ZrSi5N8 in I-4, neutral vacant N site (next to 3 Si), cell size N_atoms = 28 by PBEsol → net μ_spin per cell 1 μB, max. atomic spin moment ms 0.075 μB
AlBN2 in P3m1, (11-20) surface plane, film thickness 8.6 Å by LDA → ionization potential 5.38 eV
ordered In0.75Ga0.25P0.75Sb0.25 in Pm, neutral Sb-on-In antisite defect (next to 3 P and 1 Sb), cell size N_atoms = 32 by PBEsol (remark: doubtful) → net μ_spin per cell 0.165 μB, max. atomic spin moment ms 0.029 μB
NbNiSi in P42/mmc, (101) surface, 9.9 Å film by PBE → DOS near EF (about ±0.2 eV) 0.970 states/eV per atom
PbSnSe2 (lead tin selenide) in P1, substitutional Bi on the Pb site (site 1 of 3), 1 of 6 replaced by PBEsol → substitution energy 0.76 eV
Bi2SeSI2 in Pmc21 by LDA → hole conductivity effective mass (directional harmonic mean) 0.480 m_0, VRH shear modulus G 11.58 GPa, Hill-averaged Young's modulus 30.23 GPa, ω_max(Γ) of the simulation cell 266.6 cm^-1, VRH Poisson's ratio 0.305, polycrystalline longitudinal sound velocity 2.396 km s⁻¹
Na2Te (sodium telluride) in Pnma, substitutional As on the Te site, 1 of 8 replaced by PBE → unit-cell edge length a 7.881 Å, lattice parameter b 4.767 Å, c 9.402 Å, average distance from the impurity site to the 9 nearest atoms 3.178 Å, relative change in volume per atom -1.728 %
Cd4Te3Se in P63mc by PBEsol → V/N 32.8 Å³ per atom
AuCuAl2 in P21/m, (100) surface, 12.4 Å film by RPBE (remark: doubtful: it includes the strain energy of another functional's geometry) → surface formation energy 1.13 J/m²
ThB6 in Pm-3m, neutral H interstitial, 28-atom cell, B-rich by PET-MAD-S 1.6 (machine-learned potential) → E_form 1.14 eV
ordered HgSe0.5Te0.5 in Pmc21, (110) surface plane, film thickness 7.8 Å by HSEsol → calculated energy gap 1.22 eV
ScSbSeTe2 in R3m, Bi substituting for Te (next to 3 Sc), 1 in 14 by PBE+D3(BJ) (remark: doubtful) → DOS near EF (about ±0.4 eV) 0.157 states/eV per atom
WTiC2 (tungsten titanium carbide) in P-6m2, (11-20) surface plane, film thickness 3.6 Å by PBEsol → vacuum work function 4.28 eV
VPtNi in Imm2, (010) surface, 9.1 Å film by RPBE (remark: doubtful: it includes the strain energy of another functional's geometry) → surface formation energy 2.70 J/m²
ordered Cd0.8Zn0.2Te in R3m by r²SCAN → hole conductivity effective mass (directional harmonic mean) 0.220 m_0
MgCd2Zn2Te5 in R3m, (11-20) surface, 6.7 Å film by HSE06 → CBM depth below vacuum 3.31 eV
FePtNi2 intermetallic in Pmmm by PBEsol → frequency of the lowest Γ-point optical mode (negative values denote imaginary frequencies) 120.1 cm^-1
TiVMnFe in P4mm, (110) surface, 4.1 Å film by PBE (remark: doubtful) → DOS near EF (about ±0.2 eV) 1.346 states/eV per atom
Ti5HfC3N3 in Pm, neutral vacant C site (site 2 of 3), vs. pure elements, 24 atoms/cell by PBE → E_form 1.24 eV
cubic PbF2, substitutional Sb on the Pb site, 1 of 8 replaced by r²SCAN → net μ_spin per cell 0.999 μB, max. atomic spin moment ms 0.348 μB
Ni6Ge2P in P-62m, (10-10) surface plane, film thickness 10.6 Å by PBEsol → nearest-neighbor distance averaged over all atoms 2.264 Å, film thickness (nucleus to nucleus) 9.027 Å, minimum nearest-neighbour distance 2.173 Å
Sc4AlInN6 (scandium aluminum indium nitride) in Cmmm, (010) surface plane, film thickness 20.2 Å by RPBE (remark: doubtful: it includes the strain energy of another functional's geometry) → surface formation energy 0.74 J/m²
C49 TiSi2, (001) surface plane, film thickness 5.3 Å by PET-MAD-S 1.6 (machine-learned potential) → surface formation energy 1.94 J/m²
PdNi5 intermetallic in P2/m, (001) surface plane, film thickness 18.3 Å by PBEsol → net magnetization 0.62 μ_B/atom
face-centered cubic Pt, (110) surface plane, film thickness 9.7 Å by r2SCAN+rVV10 → DOS near EF (about ±0.2 eV) 1.617 states/eV per atom
CrTiS4 (chromium titanium sulfide) in Cmmm by PBE → unit-cell edge length a 8.042 Å, lattice parameter b 8.087 Å, c 3.439 Å
Hf2TiVO8 (hafnium titanium vanadium oxide) in Pm by PBE → max. atomic spin moment ms 1.051 μB
Mo3NbC2N2 in P3m1, substitutional P on the N site (next to 3 Mo and 3 Nb), +1.2% (0001) epitaxial strain, dopant fraction 1/8 by r²SCAN → substitution energy 1.72 eV
AlCu intermetallic in P4/mmm, (110) surface plane, film thickness 6.0 Å by PBEsol → nearest-neighbor distance averaged over all atoms 2.533 Å, film thickness (nucleus to nucleus) 4.157 Å, minimum nearest-neighbour distance 2.397 Å
CuNbO3 (copper niobium oxide) in R-3c, (11-20) surface plane, film thickness 5.1 Å by PBE → CBM depth below vacuum 4.15 eV
CoBr2Cl in Cmcm by PET-OMat-S (machine-learned potential) (remark: doubtful: it includes the strain energy of another functional's geometry) → enthalpy of formation -0.60 eV per atom
CeGa2Al2 intermetallic in I4/mmm by PBE → max. atomic spin moment ms 0.598 μB [measured: ordered moment 1.2 μB (for Ce)]